Within SevenNet-l3i5 (machine-learned potential), B19 titanium nickelide (space group Pmma, No. 51) (remark: doubtful: it relaxed to a cell whose proportions differ from the given one's by over 8%) is found to have a frequency of the lowest Γ-point optical mode (negative values denote imaginary frequencies) of 80.00 cm-1. Cs2 F5 Mo1 O1 (space group I4mm, No. 107) was studied in HSE06, where its a-axis lattice constant equals 6.588 Å, its c lattice constant equals 9.250 Å, its theoretical density equals 3.910 g/cm3, its mean nearest-neighbour distance equals 2.182 Å, its distance from molybdenum to the closest atom in its first coordination shell equals 1.688 Å and its longest Mo bond length in the first coordination shell equals 1.688 Å. Within PBEsol, anti-Ruddlesden-Popper Sr₄Sb₂O (space group I4/mmm, No. 139) is found to have a directional harmonic mean hole mass ⟨1/m_h*⟩⁻¹ of 0.264 mₑ, a shear modulus (VRH average) of 29.88 GPa, a VRH Young's modulus of 73.47 GPa, an elastic modulus C11 of 94.71 GPa and an elastic modulus C12 of 21.61 GPa. YZrAg2 (space group Amm2) was studied in PBEsol, where its polycrystalline Poisson's ratio ν (Hill average) equals 0.398, its longitudinal acoustic velocity (polycrystalline average) equals 3.754 km s⁻¹, its polycrystalline shear wave velocity equals 1.549 km s⁻¹ and its Θ_D (elastic) equals 188.5 K.